Simulation summary

* clean Co(0001), surface Co atom (bonded to 9 Co, and to 2 C of the adsorbate; 0.1 Å above the adsorbate-free surface's top heavy atom; one of 2 alike) beside reacted MgCp2 (split into C5H5Mg (on Co) and C5H5 (on Co)), coverage = 1.19/nm2: RPBE ΔSCF on r2SCAN+rVV10 geometries (remark: its lab check passed, but had no case like this; its calibration, in a metal, may not carry over; other products may be lower; about the mean of a spin-split line) core-level Co 2p3/2 binding energy (from the Fermi level, calibrated to one measured line) 778.15 eV
* bare CoSi2(111), ending in a Si-Co-Si trilayer, surface Co atom (bonded to H and 7 Si, and to C of the adsorbate; 0.4 Å below the adsorbate-free surface's top heavy atom) beside intact adsorbed MgCp2, coverage 0.91 per nm²: RPBE ΔSCF on r2SCAN+rVV10 geometries (remark: its lab check passed, but had no case like this; partly dissociated, with a bond stretched by over 18%; its calibration, in a metal, may not carry over) core-level Co 2p3/2 binding energy (from the Fermi level, calibrated to one measured line) 778.49 eV